Simulation summary

Crystal; Symmetry; Functional; Result
Zr4Co7Ge6; No. 229; r2SCAN; "bare conduction-electron plasma energy Ep 1.33 eV; first (lowest) plasmon energy 18.56 eV; fraction of incident sunlight absorbed by an opaque specimen 46 %; T_lum (film thickness 10 nm) 18 %; mean interband ε″ (800–2500 nm) 29"
ScTi2Zn6; No. 191; r2SCAN; "bare conduction-electron plasma energy Ep 3.89 eV; minimum Drude plasma frequency over polarization directions 2.91 eV; first (lowest) plasmon energy 14.76 eV; fraction of incident sunlight absorbed by an opaque specimen 45 %; T_lum (film thickness 10 nm) 26 %; hyperbolic window width 0.00 eV"